Task: estimate the HSE06 result for an Au dopant on an Al site (AuAl) in B2 AlIr (1 out of 16).
Answer: energy of substitution 3.3 eV

Q: What does r²SCAN give for a neutral Ge antisite on the Ir site (GeIr) (10-fold site) in Ir₅Ge₇ (I4mm) (supercell size: 36 atoms, chemical potential limit: Ge-rich)?
A: The defect formation energy is 0.8 eV.

Task: estimate the rVV10 result for MnHf₃Sc₃TeSe (P-6).
Answer: net magnetic moment μ 0.1 μ_B/atom

Task: estimate the HSE06 result for Cr₂Tl₄F₂I₃Cl₃ (C2).
Answer: directionally averaged hole effective mass (harmonic mean) 0.464 mₑ and largest atomic spin magnetic moment 3.341 μB

Q: What does HSEsol give for a free-standing 2D crystal of SnFBr (P2₁/m) (1-layer-thick film) (remark: doubtful: the cells may differ in a second way, such as a distortion that only some of them made, so their differences needn't come from the stated change)?
A: The valence band maximum below the vacuum level is 6.4 eV.

Q: What does PBEsol give for NiCo₄ (Immm)?
A: The cell parameter a is 2.443 Å, the cell length b is 3.485 Å, the c lattice constant is 12.22 Å, the crystallographic density Dx is 9.399 g/cm3, the average distance from each atom to its closest neighbor is 2.432 Å and the minimum interatomic distance is 2.430 Å.

Q: What does HSE06 give for a neutral Ir vacancy defect (VIr) (next to 5 Al, 4 Cu, 2 Ir and 1 Mo) in Al₄Cu₃Ir₄Mo (C2) (36 atoms per supercell, pure elements as reference) (remark: doubtful: it includes the strain energy of another functional's geometry)?
A: The defect formation energy is 2.7 eV.

Q: What does TASK give for a free-standing 2D crystal of magnesium telluride (R-3m) (3-layer stack)?
A: The valence band maximum below the vacuum level is 6.0 eV.